First-principles data

With r2SCAN+rVV10, we obtain for a lone Cu adatom on biaxially stretched graphene (1.5% tensile strain) a distance to the nearest C atom (at its lowest site) of 2.13 Å, a height above the clean surface's outermost atom (at its lowest site) of 2.07 Å, a Bader charge (at its lowest site) of 0.15 e and a magnitude of its Hirshfeld spin moment (at its lowest site) of 0.74 μB.